First-principles data

When an O atom (bonded to 4 Zn; 2.90 Å from the defect) at an O vacancy holding one H (charge +1; as H on metal; the missing O was bonded to 4 Zn; nearest metals Zn at 1.6 Å, Zn at 2.0 Å, Zn at 2.1 Å, Zn at 2.9 Å and Zn at 3.5 Å) in a-Ga-Zn-O (cation ratio Ga:Zn = 1:5) is calculated with r2SCAN (remark: such values missed their lab check; a learned potential made the glass), the quadrupole coupling C_Q of ¹⁷O is 2.42 MHz and the field-gradient asymmetry η is 0.55.

When an O atom (bonded to 4 Zn at 1.95 to 2.11 Å) in amorphous In-Zn oxide (In:Zn = 1:5) (defect-free, quenched sample 5) is calculated with r2SCAN with semicore states (remark: such values missed their lab check; a learned potential made the glass), the quadrupole coupling C_Q of ¹⁷O is 3.40 MHz.

We ran LAK on r2SCAN geometries on an O atom (bonded to 4 Zn at 1.95 to 2.05 Å) in In-Ga-Zn oxide (amorphous, 1:1:4 metal atomic ratio) (pristine, quenched model 6) (remark: such values missed their lab check; a learned potential made the glass) and found that its quadrupole coupling C_Q of ¹⁷O is 2.00 MHz.

We ran HSE06 on r2SCAN geometries on an O atom (bonded to 3 Ga; 2.86 Å from the defect) at an O vacancy (charge 0; the missing O was bonded to 3 Ga; nearest metals Ga at 1.4 Å, Ga at 1.5 Å, Ga at 2.8 Å, Ga at 3.2 Å and Ga at 3.3 Å) in Ga2O3 (amorphous) (remark: such values missed their lab check; a learned potential made the glass) and found that its quadrupole coupling C_Q of ¹⁷O is 5.01 MHz.

We ran LAK on r2SCAN geometries on an O atom (bonded to 2 In and 2 Zn at 1.97 to 2.16 Å) in In-Ga-Zn oxide (amorphous, 5:1:3 metal atomic ratio) (pristine, quenched model 5) (remark: such values missed their lab check; a learned potential made the glass) and found that its quadrupole coupling C_Q of ¹⁷O is -1.61 MHz.

We ran LAK on r2SCAN geometries on an O atom (bonded to 1 Ga and 3 Zn at 1.86 to 2.11 Å) in amorphous Ga-Zn oxide (Ga:Zn = 1:2) (defect-free, quenched sample 5) (remark: such values missed their lab check; a learned potential made the glass; the sign means little, as η is near 1) and found that its quadrupole coupling C_Q of ¹⁷O is -2.03 MHz.

We ran LAK on r2SCAN geometries on an O atom (bonded to 1 In, 1 Ga and 1 Zn at 1.91 to 2.13 Å) in In-Ga-Zn oxide (amorphous, 2:3:1 metal atomic ratio) (pristine, quenched model 3) (remark: such values missed their lab check; a learned potential made the glass) and found that its quadrupole coupling C_Q of ¹⁷O is 4.00 MHz.

We ran HSE06 on r2SCAN geometries on an O atom (bonded to 2 Ga and 1 Zn; 3.58 Å from the defect) at an O vacancy with one H 2.4 Å away (charge -1; as H on metal; the missing O was bonded to 1 Ga and 2 Zn; the metals nearest to the vacant site are Ga at 1.4 Å, Zn at 1.6 Å, Zn at 1.7 Å, Ga at 3.3 Å and Ga at 3.4 Å) in a-Ga-Zn-O (cation ratio Ga:Zn = 1:1) (remark: such values missed their lab check; a learned potential made the glass; metals trap two of the electrons) and found that its quadrupole coupling C_Q of ¹⁷O is 4.46 MHz.

When an O atom (bonded to 4 In at 2.13 to 2.26 Å) in a-In-Zn-O (cation ratio In:Zn = 2:1) (pristine, quenched model 3) is calculated with r2SCAN with semicore states (remark: such values missed their lab check; a learned potential made the glass), the quadrupole coupling C_Q of ¹⁷O is -2.98 MHz.

When an O atom (bonded to 3 In; 2.78 Å from the defect) at an O vacancy holding one H (charge +1; as H on metal; the missing O was bonded to 4 In; nearest metals In at 2.1 Å, In at 2.3 Å, In at 2.5 Å, In at 2.6 Å and Ga at 3.3 Å) in In-Ga-Zn oxide (amorphous, 4:1:1 metal atomic ratio) is calculated with HSE06 on r2SCAN geometries (remark: such values missed their lab check; a learned potential made the glass), the quadrupole coupling C_Q of ¹⁷O is 5.98 MHz.

We ran LAK on r2SCAN geometries on an O atom (bonded to 2 In and 2 Zn; 2.81 Å from the defect) at an O vacancy holding one H (charge +1; as H on metal; the missing O was bonded to 2 In and 2 Zn; nearest metals Zn at 1.9 Å, In at 2.0 Å, Zn at 2.3 Å, In at 2.4 Å and Zn at 3.3 Å) in a-In-Zn-O (cation ratio In:Zn = 1:2) (remark: such values missed their lab check; a learned potential made the glass; the sign means little, as η is near 1) and found that its quadrupole coupling C_Q of ¹⁷O is -2.05 MHz.

We ran HSE06 on r2SCAN geometries on an O atom (bonded to 3 Ga; 2.82 Å from the defect) at an O vacancy (charge 0; the missing O was bonded to 2 Ga and 1 Zn; nearest metals Ga at 1.5 Å, Ga at 1.6 Å, Zn at 2.7 Å, Ga at 3.0 Å and Ga at 3.5 Å) in In-Ga-Zn oxide (amorphous, 1:4:1 metal atomic ratio) (remark: such values missed their lab check; a learned potential made the glass) and found that its quadrupole coupling C_Q of ¹⁷O is 6.51 MHz.

When an O atom (bonded to 2 In and 2 Zn; 2.58 Å from the defect) at an O vacancy holding one H (charge -1; as H on metal; the missing O was bonded to 2 In and 2 Zn; nearest metals Zn at 1.9 Å, In at 1.9 Å, Zn at 2.1 Å, In at 2.4 Å and Zn at 2.7 Å) in a-In-Zn-O (cation ratio In:Zn = 1:3) is calculated with HSE06 on r2SCAN geometries (remark: such values missed their lab check; a learned potential made the glass; it may ionize in a larger cell; metals trap two of the electrons, and in HSE06 such forms are almost never as stable as charge +1), the quadrupole coupling C_Q of ¹⁷O is 3.75 MHz.

We ran HSE06 on r2SCAN geometries on an O atom (bonded to 1 Ga and 2 Zn; 3.20 Å from the defect) at an O vacancy holding one H (charge +1; as H on metal; the missing O was bonded to 1 Ga and 2 Zn; nearest metals Ga at 1.9 Å, Zn at 1.9 Å, Zn at 2.5 Å, Ga at 3.3 Å and Zn at 3.4 Å) in In-Ga-Zn oxide (amorphous, 1:1:2 metal atomic ratio) (remark: such values missed their lab check; a learned potential made the glass) and found that its quadrupole coupling C_Q of ¹⁷O is 4.88 MHz.

When an O atom (bonded to 2 In and 1 Ga; 1.76 Å from the defect) at interstitial H (charge +1; as a hydroxyl; nearest metals Zn at 2.4 Å, Zn at 2.4 Å, Zn at 2.7 Å, In at 2.8 Å and Ga at 2.9 Å) in low-density amorphous InGaZnO4 (5.24 g/cm³) is calculated with HSE06 on r2SCAN geometries (remark: such values missed their lab check; a learned potential made the glass; includes a lasting rearrangement of the glass), the quadrupole coupling C_Q of ¹⁷O is -3.53 MHz.

We ran LAK on r2SCAN geometries on an O atom (bonded to 4 In; 3.24 Å from the defect) at interstitial H (charge -1; as H on metal; nearest metals In at 1.8 Å, In at 2.0 Å, Ga at 2.9 Å, In at 3.1 Å and In at 3.3 Å) in a-In-Ga-O (cation ratio In:Ga = 3:1) (remark: such values missed their lab check; a learned potential made the glass; usually not the lowest form at this charge) and found that its quadrupole coupling C_Q of ¹⁷O is -0.78 MHz.

We ran r2SCAN with semicore states on an O atom (bonded to 3 Ga at 1.83 to 1.95 Å) (the 3rd highest in coupling of 3 such) in a-Ga-Zn-O (cation ratio Ga:Zn = 5:1) (pristine, quenched model 4) (remark: such values missed their lab check; a learned potential made the glass) and found that its quadrupole coupling C_Q of ¹⁷O is 4.01 MHz.

We ran HSE06 on r2SCAN geometries on an O atom (bonded to 4 Ga; 2.93 Å from the defect) at interstitial H (charge -1; as H on metal; nearest metals Ga at 1.5 Å, In at 2.2 Å, Ga at 2.7 Å, Ga at 3.1 Å and Ga at 3.2 Å) in a-In-Ga-O (cation ratio In:Ga = 1:5) (remark: such values missed their lab check; a learned potential made the glass; usually not the lowest form at this charge) and found that its quadrupole coupling C_Q of ¹⁷O is -2.37 MHz.

We ran r2SCAN on an O atom (bonded to 1 In and 2 Ga; 1.56 Å from the defect) at interstitial H (charge -1; as a hydroxyl; nearest metals Ga at 2.4 Å, Ga at 2.5 Å, Ga at 2.6 Å, Ga at 2.6 Å and In at 2.8 Å) in a-In-Ga-O (cation ratio In:Ga = 1:2) (remark: such values missed their lab check; a learned potential made the glass; metals trap two of the electrons, and in HSE06 such forms are almost never as stable as charge +1; includes a lasting rearrangement of the glass) and found that its quadrupole coupling C_Q of ¹⁷O is 4.35 MHz and its field-gradient asymmetry η is 0.47.

When an O atom (bonded to 2 In, 1 Ga and 1 Zn; 2.76 Å from the defect) at an O vacancy (charge +2; the missing O was bonded to 1 In, 1 Ga and 1 Zn; nearest metals Ga at 2.2 Å, In at 2.5 Å, Zn at 2.6 Å, In at 3.1 Å and Ga at 3.5 Å) in In-Ga-Zn oxide (amorphous, 3:2:1 metal atomic ratio) is calculated with LAK on r2SCAN geometries (remark: such values missed their lab check; a learned potential made the glass), the quadrupole coupling C_Q of ¹⁷O is 1.82 MHz.

We ran HSE06 on r2SCAN geometries on an O atom (bonded to 4 In; 2.97 Å from the defect) at an O vacancy (charge 0; the missing O was bonded to 4 In; nearest metals In at 1.8 Å, In at 2.1 Å, In at 2.3 Å, In at 2.7 Å and Ga at 3.7 Å) in a-In-Ga-O (cation ratio In:Ga = 2:1) (remark: such values missed their lab check; a learned potential made the glass) and found that its quadrupole coupling C_Q of ¹⁷O is -3.92 MHz.

We ran HSE06 on r2SCAN geometries on an O atom (bonded to 2 Ga and 1 Zn; 3.93 Å from the defect) at interstitial H (charge -1; as H on metal; nearest metals Zn at 1.7 Å, Zn at 1.9 Å, Zn at 2.5 Å, Zn at 2.8 Å and Zn at 3.1 Å) in In-Ga-Zn oxide (amorphous, 2:1:3 metal atomic ratio) (remark: such values missed their lab check; a learned potential made the glass; usually not the lowest form at this charge; includes a lasting rearrangement of the glass) and found that its quadrupole coupling C_Q of ¹⁷O is 5.05 MHz.

When an O atom (bonded to 4 In; 2.79 Å from the defect) at an O vacancy (charge 0; the missing O was bonded to 4 In; nearest metals In at 1.7 Å, In at 2.0 Å, In at 2.3 Å, In at 2.7 Å and In at 3.4 Å) in In2O3 (amorphous) is calculated with LAK on r2SCAN geometries (remark: such values missed their lab check; a learned potential made the glass), the quadrupole coupling C_Q of ¹⁷O is -1.09 MHz.

When an O atom (bonded to 3 In and 1 Zn; 2.65 Å from the defect) at an O vacancy holding two H (charge +2; as one H on metal and a hydroxyl; the missing O was bonded to 2 In and 1 Zn; nearest metals Zn at 1.9 Å, In at 2.3 Å, In at 2.5 Å, Zn at 2.7 Å and In at 3.4 Å) in amorphous In-Zn oxide (In:Zn = 5:1) is calculated with r2SCAN (remark: such values missed their lab check; a learned potential made the glass), the quadrupole coupling C_Q of ¹⁷O is 2.22 MHz and the field-gradient asymmetry η is 0.26.

We ran HSE06 on r2SCAN geometries on an O atom (bonded to 2 Ga and 1 Zn; 3.00 Å from the defect) at an O vacancy (charge 0; the missing O was bonded to 3 Ga; nearest metals Ga at 1.4 Å, Ga at 1.6 Å, Ga at 2.0 Å, Zn at 3.4 Å and Ga at 3.5 Å) in a-Ga-Zn-O (cation ratio Ga:Zn = 2:1) (remark: such values missed their lab check; a learned potential made the glass) and found that its quadrupole coupling C_Q of ¹⁷O is 6.21 MHz.

We ran HSE06 on r2SCAN geometries on an O atom (bonded to 2 Ga and 1 Zn; 3.48 Å from the defect) at an O vacancy (charge +2; the missing O was bonded to 1 In, 1 Ga and 1 Zn; nearest metals Zn at 2.4 Å, Ga at 2.8 Å, In at 2.9 Å, Ga at 3.1 Å and Ga at 3.2 Å) in amorphous In-Ga-Zn oxide (In:Ga:Zn = 1:2:1) (remark: such values missed their lab check; a learned potential made the glass) and found that its quadrupole coupling C_Q of ¹⁷O is 4.55 MHz.

We ran HSE06 on r2SCAN geometries on an O atom (bonded to 2 In and 1 Ga; 3.85 Å from the defect) at two interstitial H from a split H2 (charge 0; as one H on metal and a hydroxyl; the metals nearest to either H are In at 1.8 Å, Ga at 2.3 Å, In at 2.7 Å, In at 2.7 Å and In at 2.8 Å) in a-In-Ga-O (cation ratio In:Ga = 1:1) (remark: such values missed their lab check; a learned potential made the glass; the sign means little, as η is near 1) and found that its quadrupole coupling C_Q of ¹⁷O is 5.83 MHz.

When an O atom (bonded to 3 In at 2.07 to 2.31 Å) in In-Ga-Zn oxide (amorphous, 10:1:1 metal atomic ratio) (pristine, quenched model 7) is calculated with r2SCAN with semicore states (remark: such values missed their lab check; a learned potential made the glass), the quadrupole coupling C_Q of ¹⁷O is 4.55 MHz.

When an O atom (bonded to 1 In, 2 Ga and 1 Zn; 2.65 Å from the defect) at an O vacancy holding one H (charge +1; as H on metal; the missing O was bonded to 2 In and 1 Zn; nearest metals In at 2.1 Å, Zn at 2.5 Å, Zn at 2.6 Å, In at 2.7 Å and Zn at 3.2 Å) in In-Ga-Zn oxide (amorphous, 2:1:2 metal atomic ratio) is calculated with LAK on r2SCAN geometries (remark: such values missed their lab check; a learned potential made the glass), the quadrupole coupling C_Q of ¹⁷O is 1.97 MHz.

We ran HSE06 on r2SCAN geometries on an O atom (bonded to 2 Ga and 2 Zn; 3.07 Å from the defect) at an O vacancy holding one H (charge -1; as H on metal; the missing O was bonded to 2 Ga and 1 Zn; nearest metals Ga at 1.7 Å, Zn at 1.9 Å, Ga at 2.5 Å, Zn at 3.2 Å and Ga at 3.3 Å) in In-Ga-Zn oxide (amorphous, 1:3:6 metal atomic ratio) (remark: such values missed their lab check; a learned potential made the glass; it may ionize in a larger cell; metals trap two of the electrons, and in HSE06 such forms are almost never as stable as charge +1) and found that its quadrupole coupling C_Q of ¹⁷O is 2.75 MHz.

When an O atom (bonded to 3 In at 2.01 to 2.10 Å) in a-In-Zn-O (cation ratio In:Zn = 1:1) (pristine, quenched model 7) is calculated with LAK on r2SCAN geometries (remark: such values missed their lab check; a learned potential made the glass), the quadrupole coupling C_Q of ¹⁷O is 5.38 MHz.